Within HSE06@PBE, SnGeSiN4 (Pm) (+5.4% shear strain between [010] and [001]) is found to have a calculated smallest direct gap of 2.913 eV.